DFT results

a-InGaZnO₄ (cooling rate 3 K/ps), O atom (bonded to 1 In and 2 Ga; 3.71 Å from the defect) at interstitial H (charge -1; as a hydroxyl; nearest metals Ga at 2.4 Å, In at 2.5 Å, Zn at 2.6 Å, In at 2.6 Å and Ga at 3.5 Å) by DFT-r2SCAN (remark: such values missed their lab check; a learned potential made the glass; metals trap two of the electrons, and in HSE06 such forms are almost never as stable as charge +1; includes a lasting rearrangement of the glass) -> NQCC C_Q for ¹⁷O 5.95 MHz, EFG tensor asymmetry 0.41
In-Ga-Zn oxide (amorphous, 2:1:1 metal atomic ratio), In atom (bonded to 6 O; 3.03 Å from the defect) at interstitial H (charge +1; as a hydroxyl; nearest metals Zn at 2.3 Å, Ga at 2.4 Å, Zn at 2.9 Å, Zn at 3.0 Å and In at 3.0 Å) by DFT-r2SCAN (remark: such values missed their lab check, which had only other elements; a learned potential made the glass; the structure isn't a minimum in HSE06) -> ¹¹⁵In nuclear quadrupole coupling constant (C_Q) 147 MHz, EFG tensor asymmetry 0.71
substrate-free HfO₂ film 3 cation layers thick, cut parallel to the (110) plane of the cubic Fm-3m crystal, uncovered surfaces, symmetry kept fixed by r2SCAN on r2SCAN+rVV10 geometries (remark: not checked against measurements) -> parent bulk phase energy with the monoclinic (P21/c) bulk set to zero 233.2 meV per cation
amorphous SiO₂ surface with an OH density of 4.1 nm⁻², reaction O-H* + HfCpCl3 → O-HfCl3* + CpH (HfCpCl3 = trichloro(cyclopentadienyl)hafnium) at a full inhibitor layer of acetic acid (bound by AcOH + OH* → C2H3O2* + H2O; 3.4 per nm²), supercell area of 1.45 nm² by ωB97M-V//r2SCAN+rVV10 (remark: not checked against measurements; one patch of a glass that a learned potential made; the slab has a lower form) -> apparent activation energy relative to the separated reactants 1.62 eV, activation energy from the adsorbed state 2.63 eV, E_TS(inhibited) − E_TS(uninhibited), each at its best site 1.51 eV, reaction energy before product desorption, relative to the separated reactants -0.72 eV, net reaction energy with reactants and products at infinite separation 0.02 eV
SiHF₃ on Mo(111) by rev-vdW-DF2 (remark: this method missed its lab check; some starts fell apart, so it may be short-lived) -> surface binding energy of the adsorbate, E_b (negative if bound) -0.31 eV, ΔE_f (vs. HF(g), SiH₄(g), H₂(g)) -4.22 eV
perovskite compound LaLuO₃, P21/m phase, (001) film, biaxial strain of -3%, a ≤ b in pseudocubic notation by PBEsol on r2SCAN+rVV10 geometries (remark: this method missed its lab check) -> optical relative permittivity parallel to a 4.73, high-frequency dielectric constant along b 4.54, ε^∞_cc 4.79
Al₂O₃(0001) (α phase, clean surface), C atom (in CH3; bonded to 3 H, and to Al of the surface) of reacted SiMe3(OMe) (split into C3H9OSi (on Al and O) and CH3 (on Al)), coverage = 0.73/nm2 by HSE06 ΔSCF on r2SCAN+rVV10 geometries (remark: not checked against measurements; other products may be lower) -> core-level C 1s binding-energy shift (relative to C bonded to 3 H and Si in gaseous SiMe3(OMe)) -1.74 eV
perovskite compound CaZrO₃, (111) film, -2% epitaxial strain, P21/c structure, pseudocubic cell with a ≤ b ≤ c by DFT (LDA) (remark: the same calculation in r2SCAN+rVV10 missed its lab check; r2SCAN+rVV10 missed a lab check of how strain shifts anatase's soft mode) -> soft-mode frequency along the a axis 91 cm^-1, wavenumber of the soft transverse optical phonon polarised along b 198 cm^-1, soft-mode frequency along the c axis 198 cm^-1, soft-mode fraction of the ionic dielectric tensor component ε_ion,aa 0.57, Δε_soft/ε_ion along b 0.16, soft-mode share of the c-axis lattice permittivity 0.16
ruthenium metal (Ru) (#194), substitutional Ga on the Ru site at the maximum of the generalized stacking fault energy (GSFE) curve for 1/3[-12-10] slip on the (10-10) plane by PBEsol on r2SCAN geometries (remark: not checked against measurements) -> E_seg at the site nearest the fault plane, negative for binding -0.402 eV, E_seg at the most stable site near the fault, negative for binding -0.636 eV
otherwise H-passivated Si(111) surface, reaction BH3(g) → BH2* + H* (dissociative adsorption) at two neighbouring top atoms (bare Si and bare Si), surface supercell of 1.15 nm² by r2SCAN+rVV10 -> change in the pre-reaction adsorption energy on including ZPE 0.05 eV, zero-point energy correction to the reaction energy from the separated reactants to the product 0.06 eV
gaseous SeMe(NCO), name: (isocyanato)(methyl)selenium by PBE0-D3(BJ)//ωB97X-D3(BJ) (remark: not checked against measurements) -> ionisation energy (vertical) 8.57 eV, adiabatic ionisation potential (AIP) 8.41 eV, AEA 1.27 eV, negative-ion vertical detachment energy 3.05 eV
Mg/O co-substituted wurtzite GaN (4.17% of cation sites Mg, 4.17% of anion sites O), σ = 0, Ga₄₆Mg₂N₄₆O₂ SQS (one configuration), homogeneous P reversal, wurtzite → h-BN-like → inverted wurtzite by DFT-r2SCAN (remark: not checked against measurements) -> polarisation switching barrier 451.5 meV per formula unit, energy difference between the reversed and initial states at fixed dopant positions 0.4 meV per formula unit
an isolated pair of neutral Rb and Sn atoms, lowest electronic state found, relative to the separate atoms by scalar-relativistic CCSD(T) (remark: not checked against measurements) -> interatomic potential at 1.5 Å 35.52 eV, interatomic potential at 1.6 Å 25.09 eV, interatomic potential at 1.8 Å 12.67 eV, interatomic potential at 2 Å 6.481 eV, interatomic potential at 2.2 Å 3.291 eV, interatomic potential at 2.4 Å 1.366 eV
AlN(10-10) with all Al on-top sites singly occupied by NH₂ and all N on-top sites by H, band of the scissor of NH2 bonded to Al (3 modes per cell) at the reacting site before the step N-H* + Hf(NEtMe)4 → N-Hf(NEtMe)3* + HNEtMe, simulation cell of 0.9 nm² by r2SCAN+rVV10 -> lowest harmonic frequency in the band 1559 cm^-1, max. harmonic freq. in the band 1584 cm^-1
the reaction Rh(CH2CHCH2)3* + H* → Rh(CH2CHCH2)2* + CH3CHCH2* on Si-terminated MnP-type RhSi(011) (axes b < a < c) by RPBE//rev-vdW-DF2 (remark: the saddle is only one stage's, and another may be higher; the barrier may be too low, as DFT didn't follow the whole path; DFT didn't follow the whole path) -> activation energy relative to the separately adsorbed reactants 0.91 eV
gaseous SiCl3(OSiMe3)⁺, doublet, cation of: trichloro(trimethylsiloxy)silane by ωB97X-D3(BJ) -> Hirshfeld charge on the central silicon 0.43 e, min. signed Hirshfeld charge on one Cl atom -0.06 e, highest Hirshfeld charge on any Cl atom -0.03 e, Hirshfeld charge on the trimethylsiloxo ligand 0.70 e, Hirshfeld spin population on the central Si atom 0.00, Hirshfeld spin density on each chlorine atom 0.00
CH₃C(CH)CH₃ on the γ-TiAl(110) surface terminated by Al by rev-vdW-DF2 -> closest C(ads)–Al(surf) contact 2.13 Å, closest C(ads)–Ti(surf) contact 2.22 Å, closest H(ads)–Ti(surf) contact 1.87 Å, C–H bond length in the adsorbate 1.17 Å, d_max(C-C) within the adsorbate 1.52 Å
germanium (Ge) (#194), Ti_Ge at the (0001) I3 (T2) stacking fault, net charge 0 e by r2SCAN (VASP) (remark: not checked against measurements) -> E_seg at the site nearest the fault plane, negative for binding 0.089 eV, E_seg at the most stable site near the fault, negative for binding 0.073 eV, change in fault energy per 1% of sites, estimated for a dilute random solid solution 8.6 mJ/m²
titanium mononitride (TiN) (#225), silver diffusing by the vacancy mechanism, N-site substitutional–vacancy pair, vacancy also on the N site by DFT-r2SCAN (remark: not checked against measurements; activation energies built on it missed their lab check) -> activation energy for migration in three dimensions 3.58 eV, E_saddle,max (solute hops) − E_min (solute–vacancy pair) 1.90 eV